First-principles data

- amorphous InGaZnO4 with a low mass density of 5.53 g cm⁻³, Zn atom (bonded to 4 O; 2.37 Å from the defect) at interstitial H (charge +1; as a hydroxyl; nearest metals Zn at 2.4 Å, Zn at 2.4 Å, Zn at 2.4 Å, Ga at 2.4 Å and In at 2.7 Å): r2SCAN (remark: such values missed their lab check; a learned potential made the glass) ⁶⁷Zn NQCC (C_Q) 25.5 MHz, asymmetry parameter η of the electric field gradient tensor 0.62